Simulation summary

BaLiSeF (P4/nmm); SevenNet-0 (machine-learned potential); elastic constant C44: 23.72 GPa; Poisson's ratio (Hill average): 0.290; longitudinal speed of sound in a polycrystal: 3.925 km/s; transverse speed of sound in a polycrystal: 2.134 km/s; elastic Debye temperature: 252.5 K
rhombohedral KTlCl<sub>2</sub> (R-3m, No. 166); DFT (r2SCAN); shear modulus (Hill average): 8.61 GPa; Young's modulus (Hill average): 22.70 GPa; elastic constant C11: 31.40 GPa; elastic constant C12: 12.22 GPa; elastic constant C13: 18.08 GPa